DFT results

According to optB88-vdW//r²SCAN+rVV10, the reaction [C2H5O]* + Hf(MeCp)2Me(OMe) → Me* + [C2H5O]Hf(MeCp)2(OMe) (Hf(MeCp)2Me(OMe) = methoxo(methyl)bis(methylcyclopentadienyl)hafnium) at a full inhibitor layer of ethanol (bound by EtOH → C2H5O* + ½ H2; 4.7 per nm²) on clean (111) surface of copper (lateral cell area: 1.48 nm²) (remark: not checked against measurements; an unconfirmed saddle) has a transition-state energy (relative to the separated reactants) of 0.45 eV and an activation barrier (from the adsorbed state) of 1.29 eV.
At the ωB97M-V//ωB97X-D3(BJ) level, gaseous CrO2(OH)2 (name: dihydroxodioxochromium) (remark: not checked against measurements; the double hybrid and the other functionals disagree) shows a vertical ionization energy of 11.80 eV and an adiabatic ionization energy of 11.10 eV.
At the r²SCAN+rVV10 level, the etch step (*Si)2SiCl2 + H2O(g) → (*Si)SiCl2(OH) + *SiH (H2O breaking the Si-Si back bond; once the site has reacted with 1 Cl2) on Si(100)-(2×1), with one Cl on each dimer atom (1.18 nm² cell) (remark: includes the strain of a crowded layer) shows a Si-O distance at the transition state (a bond that the reaction forms) of 1.83 Å, a Si-H distance at the transition state (a bond that the reaction forms) of 2.89 Å, a O-H distance at the transition state (a bond that the reaction breaks) of 1.00 Å and a Si-Si distance at the transition state (a bond that the reaction breaks) of 3.20 Å.
At the ωB97M-V//ωB97X-D3(BJ) level, the gas-phase dissociation MoCl4(NEt2)⁺ → MoCl3(NEt2) + Cl⁺ (remark: not checked against measurements; far from the other functionals; the ion is at best metastable) shows a dissociation energy at 0 K of 6.79 eV.
According to r²SCAN on r²SCAN+rVV10 geometries, an O atom (in H3O4Ru; bonded to Ru) of reacted RuO4 (split into ORu (on C and Si) and 3 × OH (with H from the slab, on Si)) on (0001)-oriented 4H-SiC with all top-layer Si atoms capped 1:1 by H (adsorption density 1.02 nm⁻²) (remark: other products may be lower) has a Bader charge of O (ground state) of -0.79 e, a Bader charge of O (with the core hole, counting its charge) of -0.54 e and an adsorbate's gain of Bader electrons with the core hole (which overstates the charge transfer) of 0.43.
According to rev-vdW-DF2//r²SCAN+rVV10, SiHCl3 on clean Si0.5Ge0.5(100)-p(2×2) with buckled dimers (undissociated, 0.82 molecules/nm²) (remark: the same calculation in r2SCAN+rVV10 missed its lab check; one random arrangement of the alloy; at best metastable, as a reacted form is lower in r2SCAN+rVV10) has an adsorption energy (negative if bound) of -0.40 eV.
According to r2SCAN, wurtzite Al0.75Sc0.25N with Y on 8.33% of the cation sites ((0001) film at +2% biaxial strain, one quasi-random Al32Sc12Y4N48 cell, uniform polarization reversal through the layered hexagonal structure) (remark: the same calculation in r2SCAN+rVV10 missed its lab check; real films switch at far lower fields) has an intrinsic coercive field from the path's steepest slope (forward) of 18.5 MV/cm and an intrinsic coercive field from the path's steepest slope (backward) of 17.0 MV/cm.
According to HSE06-D3(BJ)//r²SCAN+rVV10, tricarbonyl(trimethylenemethane)ruthenium adsorbed on a full inhibitor layer of acetic acid (bound by AcOH + OH* → C2H3O2* + H2O; 5.6 per nm²), less one molecule per cell, on Cu2O(100) with 5.6×10¹⁴ cm⁻² bridging OH (copper native oxide model) (lateral cell area: 1.43 nm²) (remark: not checked against measurements) has a molecular adsorption energy (negative if bound) of -0.71 eV.
According to ωB97M-V//ωB97X-D3(BJ), gaseous Pt(C2H4)(CO) (name: carbonyl(ethylene)platinum) (remark: not checked against measurements) has an adiabatic ionization energy of 8.00 eV.
At the r2SCAN level, polar o-ZrO2 with 6.25% of the cations replaced by Y and 1.56% of the O sites left vacant as compensation (biaxially strained (0%) (111) film, one Zr30Y2O63 special quasi-random supercell, monodomain state, direction 1 the long axis and direction 3 the polar axis, with P measured from fluorite) (remark: not checked against measurements) shows a piezoelectric constant e33 of -1.23 C/m², a piezoelectric constant e31 of -1.48 C/m², a piezoelectric constant e32 of -1.71 C/m², a piezoelectric constant e15 of -0.22 C/m² and a piezoelectric constant e24 of 0.72 C/m².
At the harmonic transition-state theory on optB88-vdW//rev-vdW-DF2 level, the reaction Al(iPr-amd)* → Al* + iPr-amd* on Al/Ni-terminated NiAl(110) (iPr-amd: N,N'-diisopropylacetamidinate) (remark: the same calculation in rev-vdW-DF2 missed its lab check on barriers) shows a log10 of the forward rate constant in s⁻¹ (200 °C) of -10.1, a log10 of the forward rate constant in s⁻¹ (300 °C) of -6.4, a log10 of the forward rate constant in s⁻¹ (400 °C) of -3.7 and a log10 of the backward rate constant in s⁻¹ (300 °C, per site at unit coverages) of 5.7.
At the ωB97M-V/C-PCM//B3LYP-D4 with no outer waters level, the aqueous equilibrium [MoO3(H3SiO4)]⁻ + H4SiO4 ⇌ [MoO2(H3SiO4)2(OH)]⁻ (ligand, in any protonation state: silicate) (remark: not checked against measurements, and ωB97M-V/SMD's mean absolute error on binding constants is 8.1 log units) shows a log10 of the equilibrium constant at 25 °C of -4.2.
At the ωB97M-V//ωB97X-D3(BJ) level, the gas-phase dissociation Ta(iPr)Cl4⁻ → TaCl4⁻ + iPr (remark: not checked against measurements; a ground state's spin is unsure) shows a dissociation energy at 0 K of 2.38 eV.
According to transition-state theory on r²SCAN+rVV10, the reaction [C4H9S]* + Ru(dmpd)2 → dmpd* + [C4H9S]Ru(dmpd) (Ru(dmpd)2 = bis(2,4-dimethylpentadienyl)ruthenium) at a full inhibitor layer of butanethiol (bound by BuSH → C4H9S* + ½ H2; 5.7 per nm²) on clean (0001) surface of ruthenium (supercell area 1.57 nm², p_gas = 10 Pa) (remark: not checked against measurements; a surface atom is drawn up, over an unknown barrier; an inhibitor lifts off the surface, over an unknown barrier; from a constrained structure, not a true saddle; with estimated vibrations) has a log10 of the prefactor of the reaction from the adsorbed state in s⁻¹ (250 °C) of 12.3 and a log10 of the rate constant of the reaction from the adsorbed state in s⁻¹ (250 °C) of -59.4.
According to PBE0-D3(BJ)/SMD//B3LYP-D4 with no outer waters, the aqueous equilibrium [TaF6]⁻ + F⁻ ⇌ [TaF7]²⁻ (remark: the same calculation in ωB97M-V/SMD missed its lab check; the method's mean absolute error on like measurements is 8.8 log units) has a log10 of the binding constant at 25 °C of 7.3.
At the r²SCAN+rVV10 level, the reaction SiH3CH3(g) → SiH2CH3* + H* (dissociative adsorption) at the two atoms of one dimer (bare Ge and bare Ge) on clean strained Ge(001)-(2×1), ε_∥ = +1.5% (2.64 nm² slab cell) shows a length of the new Si-Ge bond in the product of 2.38 Å and a length of the new H-Ge bond in the product of 1.54 Å.
According to r²SCAN with HSE06 band edges + a polaron self-interaction correction, a K atom occupying a Ga lattice site in wurtzite GaN (using elemental reference phases for the atomic chemical potentials) (remark: not converged with the cell's size; not checked against measurements) has a formation energy with Fermi level in mid gap of 6.42 eV and a most stable charge with Fermi level in mid gap of -1 e.
At the HSE06 ΔSCF on r²SCAN+rVV10 geometries level, an N atom (in C6H18HfN3; bonded to 2 C and Hf; one of 2 alike) of the adsorbed product of the step O-H* + Hf(NMe2)4 → O-Hf(NMe2)3* + HNMe2 on amorphous InGaZnO4 with a surface OH density of 6.9 nm⁻² (adsorption density 0.86 nm⁻²) (remark: its lab check passed, but had no case like this; one small patch, and a learned potential made the glass; the surface is metastable, as it has a lower form; the product may have lower forms) shows a core-level N 1s binding energy (from the vacuum level of the adsorbate-free surface, calibrated to one measured line) of 402.42 eV.
At the PBEsol level, Si at the coincidence interface of Cu(111) with O-terminated α-quartz SiO2(0001) (one solute atom per 0.66 nm², matched at 4:1 surface cells, rotated by 0°, SiO2 strained by 2.8% and 2.8%) (remark: the same calculation in r2SCAN missed its lab check; an idealized interface, with no sites tried inside the SiO2; the conductor would break within itself first; the bare oxygen-rich face may have a lower form) shows a Rice-Wang change in the work of separation per solute atom (negative if embrittling) (solute on the Cu fracture surface) of 1.15 eV.
At the r²SCAN+rVV10 level, antipolar o-Hf0.5Zr0.5O2 (Pbca) doped with 12.5 cat.% Nb and with N on 6.25% of the anion sites (zero external stress, random alloy modelled by one Hf14Zr14Nb4O60N4 SQS) (remark: not checked against measurements) shows an energy relative to the polar Pca21 phase of -6.6 meV per formula unit.
At the transition-state theory on r²SCAN+rVV10 level, the reaction N-H* + SiH3Cl → N-SiH3* + HCl on amorphous Si2N2O functionalized with NH2 at 1.7/nm², OH at 3.4/nm² and NH at 3.4/nm² (supercell area 1.18 nm², p_gas = 10 Pa) (remark: this method missed its lab check on sticking probabilities; its edge-sharing tetrahedra may be unusually reactive; one patch of a glass that a learned potential made; the adsorbed by-product has given its proton to another atom; the saddle may be that of another motion; the slab has a lower form) shows a log10 of the net rate per site in s⁻¹, ignoring competing reactions (150 °C) of -3.3, a log10 of the net rate per site in s⁻¹, ignoring competing reactions (250 °C) of -2.8, a log10 of the net rate per site in s⁻¹, ignoring competing reactions (350 °C) of -2.4 and a log10 of the net rate per site in s⁻¹, ignoring competing reactions (450 °C) of -2.1.
At the rev-vdW-DF2 with spin-orbit coupling level, an antiparallel bilayer of H-MoTe2 in AbA BaB stacking (stacking written from the bottom layer up, anion sites capitalized) (remark: not checked against measurements) shows a valence band maximum relative to the vacuum above (at K) of -4.960 eV, a share of the valence band maximum on layer 1 from the bottom of 50 %, a share of the valence band maximum on layer 2 from the bottom of 50 %, a conduction band minimum relative to the vacuum above (at 0.60 of the way from Γ to K) of -4.052 eV, a share of the conduction band minimum on layer 1 from the bottom of 50 % and a share of the conduction band minimum on layer 2 from the bottom of 50 %.
According to r²SCAN+rVV10, an unsupported 6-cation-layer ZrO2 (100) slab cleaved from the antipolar Pbca phase (H2O adsorbed on both surfaces at 1 per 27 Å² each, indexed to lattice parameters 10.1, 5.3 and 5.1 Å) (remark: not checked against measurements) has a mean bond length of OH bound to 2 cations (at the surface) of 2.11 Å and a mean Bader charge of OH bound to 2 cations (at the surface) of -0.67 e.
According to HSE06 ΔSCF, the mean line of the regular Ga atoms inside the Al0.5Ga0.5N in a stack of epitaxial Al0.5Ga0.5N on GaN(0001) with no misfit strain relaxation (remark: one small model of the interface; the alloy is an ordered stand-in; includes this model's interface dipole) has a core-level Ga 2p binding-energy shift (relative to the mean line inside the GaN) of 0.18 eV.
At the r²SCAN+rVV10//rev-vdW-DF2 level, AlClI3(ads) → AlI3(ads) + Cl(ads) on RhAl(110) with mixed Al/Rh termination (remark: the same calculation in rev-vdW-DF2 missed its lab check; only an estimate, as no saddle converged; further bonds break past the saddle) shows an activation barrier from the adsorbed reactant of 0.61 eV.
According to rev-vdW-DF2//r²SCAN+rVV10, the etch step *MoOF2 + *F → MoOF3(g) (the Mo is an adatom, and takes F from the terrace) on Mo(110) whose terrace holds 3.6 F atoms per nm² (lateral cell area of 1.12 nm²) (remark: not checked against measurements; a structure isn't fully relaxed) has a reaction energy (to the adsorbed products, before desorption) of 0.30 eV.
At the r2SCAN level, a perfect crystal of fcc Ir (tension normal to (113) at 0 K, lateral lattice fixed, no shear, smallest cell so no slip is possible, tensile stress positive) shows a normal stress (at 0% strain) of 0.1 GPa, a normal stress (at 3% strain) of 17.9 GPa, a normal stress (at 6% strain) of 31.2 GPa, a normal stress (at 9% strain) of 40.7 GPa, a normal stress (at 12% strain) of 47.1 GPa and a normal stress (at 15% strain) of 50.7 GPa.
According to PBEsol on rescaled r²SCAN geometries, a free-standing 1.49 nm thick (001) film of TiSi2 [Fddd] (with a the shortest axis and c the longest, 7 atomic layers) has a density of states at the Fermi level of 0.409 states/(eV atom).
According to ωB97X-D3(BJ), gaseous GeMe3(acac)⁺ (doublet, in loosely held pieces, cation of: (acetylacetonato)trimethylgermane) has a zero-point energy of 6.019 eV.
According to r²SCAN+rVV10, one Pt atom on free-standing graphene with a hexavacancy (one ring removed) (remark: not checked against measurements; the atom falls into the opening, which then holds it; leaving the opening costs more) has a barrier to pass through the sheet from where it lands of 0.00 eV.
At the ωB97X-D3(BJ) level, gaseous Pt(CO) (name: carbonylplatinum) shows a Pt-C distance of 1.783 Å.
According to r²SCAN+rVV10 on rev-vdW-DF2 geometries, an ordered monolayer of the carboxylic acid C9H18O2 (R-COOH → RCOO* + ½ H2, R = octyl) on clean (100) facet of TiN (areal density 3.2 nm⁻², 2-molecule supercell) (remark: this kind of calculation missed its lab check; such changes were mostly too negative) has a change in work function on coating of 0.26 eV.